Calculated properties

Q: What does r2SCAN+D3(BJ)-ATM give for a Zrᵢ× center in ordered Zr₀.₂Ti₀.₈S₂ in P3̄m1, No. 164 (45 atoms per supercell, pure elements as reference) (remark: doubtful: the cell, or its vacuum, may be too small for this result)?
A: The formation energy is -3.2 eV.

Task: estimate the DFT-r2SCAN result for the La₆IrSn₂ (101̄0) surface in P6̄2m, No. 189 (14.7 Å thick film).
Answer: mean distance to the nearest neighbour 3.124 Å, distance between the film's outermost nuclei 13.47 Å and shortest distance between two atoms 2.879 Å